## NiRuSi$_{2}$ [#4], (10-2) facet, no spin
r²SCAN results
surface formation energy: 1.96 J/m^2

## ScRu$_{3}$Be$_{2}$Al$_{6}$ [#191]
PBEsol results
density ρ: 5.29 g/cm3
energy relative to competing phases: 117 meV per atom
Fermi-level density of states: 0.26 per eV per atom

## NaBiSe2 [R-3m]
r²SCAN+rVV10 results
V/N: 26.4 Å^3/atom

## Ho3CoI3 [P21/m]
r²SCAN results
E$_{form}$: -1.05 eV atom⁻¹

## MnCoSn [#129]
r²SCAN results
calculated band gap: 0.00 eV

## Ca$_{3}$Sn$_{2}$O$_{7}$ [#62]
r²SCAN results
V/N: 13.1 Å^3/atom

## Ru$_{2}$TaWO$_{8}$ [#44], (010) facet
r²SCAN results
workfunction: 5.40 eV

## MgScAlSe$_{4}$ [#74]
r²SCAN results
E$_{form}$: -1.46 eV atom⁻¹